Calculated properties

wurtzite GaN (space group P63mc), Re replacing Ga (Re_Ga), charge +2, spin 1, about C3v symmetry, nucleus: N with 1 Re at 1.92 Å and 3 Ga at 2.02 to 2.04 Å, 1.92 Å from the atom with the most spin, mean of 3 alike / r2SCAN on HSE06 geometries / ¹⁴N nuclear quadrupole coupling constant: 0.34 MHz / spin density integrated over the atom's Voronoi cell: 0.090 electrons
wurtzite AlN, B–H defect pair (B_Al–H_i), charge 0, spin 1/2, about Cs symmetry, nucleus: N with 1 B at 1.60 Å and 3 Al at 1.92 to 1.93 Å, 1.6 Å from the atom with the most spin, mean of 2 alike / r2SCAN on HSE06 geometries (remark: this charge is never the stable one) / ¹⁴N nuclear quadrupole coupling constant: 1.56 MHz / spin density integrated over the atom's Voronoi cell: 0.045 electrons
c-BN, Fe replacing B (Fe_B), charge -1, spin 2, about D2d symmetry, nucleus: N with 4 B at 1.54 to 1.57 Å, 3.99 Å from the atom with the most spin, mean of 8 alike / r2SCAN on HSE06 geometries / ¹⁴N nuclear quadrupole coupling constant: -0.52 MHz / spin density integrated over the atom's Voronoi cell: 0.008 electrons